Simulation summary

Q: What does harmonic transition-state theory on RPBE//rev-vdW-DF2 give for AlCl* → Al* + Cl* on Rh(111)?
A: The log10 of the forward rate constant in s⁻¹ at 200 °C is -2.2, the log10 of the forward rate constant in s⁻¹ at 300 °C is 0.3, the log10 of the forward rate constant in s⁻¹ at 400 °C is 2.1, the base-10 logarithm of the per-site reverse rate constant in s⁻¹ at 300 °C and unit coverages is 10.1 and the common logarithm of the reaction probability per molecule striking the surface from the gas at 300 °C is 0.0.

Q: What does harmonic transition-state theory on r²SCAN+rVV10//rev-vdW-DF2 give for the reaction CH2C(O)CC(CH)O* + O* → CH2C(O)CC(C)O* + OH* on Mo(110) (remark: the same calculation in rev-vdW-DF2 missed its lab check on barriers)?
A: The log10(kf/s⁻¹) at 200 °C, per site at unit coverages is -1.8, the log10(kf/s⁻¹) at 300 °C, per site at unit coverages is 0.7, the log10(kf/s⁻¹) at 400 °C, per site at unit coverages is 2.4 and the base-10 logarithm of the per-site reverse rate constant in s⁻¹ at 300 °C and unit coverages is 7.4.